Computed values

optB88-vdW//rev-vdW-DF2 run on Al/Rh-terminated RhAl(110) with adsorbed AlCl4 (remark: the same calculation in rev-vdW-DF2 missed its lab check; some starts fell apart, so it may be short-lived) finished: formation energy referenced to solid Al and gas-phase HCl and H2 = -6.19 eV
optB88-vdW//rev-vdW-DF2 run on NH adsorbed on Al-terminated γ-TiAl(110) (remark: the same calculation in rev-vdW-DF2 missed its lab check) finished: formation energy referenced to gas-phase NH3 and H2 = -1.16 eV
r²SCAN+rVV10//rev-vdW-DF2 run on Mo(110) with adsorbed SiHCl (remark: the same calculation in rev-vdW-DF2 missed its lab check) finished: energy of formation from SiH4(g), HCl(g) and H2(g) = -2.90 eV
RPBE//rev-vdW-DF2 run on SiClF2 adsorbed on Si-terminated CoSi2(111) (remark: the same calculation in rev-vdW-DF2 missed its lab check) finished: reaction energy of formation from gaseous HF, SiH4, HCl and H2 = -3.33 eV
RPBE//rev-vdW-DF2 run on Hf/N-terminated HfN(100) with adsorbed Hf(NH)F3 (remark: the same calculation in rev-vdW-DF2 missed its lab check) finished: energy of formation from Hf(s), HF(g), NH3(g) and H2(g) = -7.48 eV
DD-PBE0 run on nitrogen substituting for oxygen in amorphous InGaZnO4, EF at CBM, vs. ½N2 and ½O2, original O-site coordination: 1 Ga (1.82 Å) + 2 In (2.10, 2.11 Å) (remark: a learned potential made the glass; not checked against measurements, and a related check on crystals missed; one site in one model) finished: formation energy in charge state +1 = 6.29 eV, formation energy in charge state -1 = 3.94 eV
r²SCAN+rVV10//rev-vdW-DF2 run on atomic H adsorbed on Rh(111) precovered with 7.9 O per nm², 1.01 nm² cell (remark: the same calculation in rev-vdW-DF2 missed its lab check on clean surfaces; the search may have missed a lower arrangement of the layer; the slab's lower magnetic state isn't used) finished: formation energy relative to H2(g) = -0.32 eV, E_ads − E_ads(clean surface), positive if weaker = 0.32 eV
HSE06 run on oxygen vacancy in amorphous In–Ga–Zn–O (In:Ga:Zn = 10:1:1), mean over 8 sites with 3 In around the O site, Fermi level at the conduction band minimum, against ½O2 (remark: a learned potential made the glass; not checked against measurements; some of its traps are shallow in r2SCAN, and may ionise in a larger cell) finished: formation energy in charge state 0 = 3.14 eV
optB88-vdW//rev-vdW-DF2 run on Ir(CH3C(O)CC(CH3)O)(acac)2 adsorbed on Ir(111) precovered with 23.6 B per nm², 1.61 nm² cell, acac: acetylacetonate (remark: the same calculation in rev-vdW-DF2 missed its lab check on clean surfaces; the surface itself rearranges; the layer rearranges into a higher form than its reference, and a lower one may exist; the search may have missed a lower arrangement of the layer) finished: energy of formation from Ir(s), CH4(g), H2O(g) and H2(g) = 12.38 eV, E_ads − E_ads(clean surface), positive if weaker = -1.65 eV
rev-vdW-DF2 run on Ru(10-15) with adsorbed Si2 (remark: this method missed its lab check; an adsorbate's atoms are at most weakly bonded to each other) finished: formation energy referenced to gas-phase SiH4 and H2 = -4.37 eV
r2SCAN run on O interstitial in 4:2:3 (In:Ga:Zn) amorphous In-Ga-Zn oxide, Fermi energy at the conduction band edge, ½O2 reference, site relaxing to an O–O peroxide dimer in the 0 charge state, with Ga at 1.92 Å and Zn at 2.08 Å on one end, two Zn at 1.94 and 1.99 Å on the other (remark: a learned potential made the glass; not checked against measurements, and a related check on crystals missed; a single hole may be bound too weakly; one site in one model) finished: formation energy in charge state -1 = 0.46 eV
RPBE//rev-vdW-DF2 run on Ni(111) with adsorbed CH3CH(CH3)NCHCNC(CH3)CH3 (remark: the same calculation in rev-vdW-DF2 missed its lab check) finished: energy of formation from CH4(g), NH3(g) and H2(g) = 9.87 eV
RPBE//rev-vdW-DF2 run on CH3CH(CH2)NCHCNC(CH2)CH3/δ-Ni2Si(100) (Ni-terminated, axes b < a < c) (remark: the same calculation in rev-vdW-DF2 missed its lab check) finished: energy of formation from CH4(g), NH3(g) and H2(g) = 11.33 eV
RPBE//rev-vdW-DF2 run on CHCCH adsorbed on the Si-precovered (10.4 nm⁻²), Ni/Si-terminated (111) surface of NiSi, slab area 1.16 × 10⁻¹⁴ cm² per cell (remark: the same calculation in rev-vdW-DF2 missed its lab check on clean surfaces; the surface itself rearranges) finished: formation energy referenced to gas-phase CH4 and H2 = 4.47 eV, E_ads − E_ads(clean surface), positive if weaker = 0.21 eV
r²SCAN+rVV10//rev-vdW-DF2 run on CH3C(CH)O adsorbed on Si-terminated MnP-type RhSi(011) (axes b < a < c) (remark: the same calculation in rev-vdW-DF2 missed its lab check) finished: energy of formation from CH4(g), H2O(g) and H2(g) = 2.23 eV
DD-PBE0 run on amorphous In-Ga-O (In:Ga = 1:2) containing one interstitial N2 molecule, mean of sites neighboring voids, εF at the CBM, chemical potential set by N2 gas (remark: a learned potential made the glass; not checked against measurements; without dispersion) finished: formation energy in charge state 0 = 1.85 eV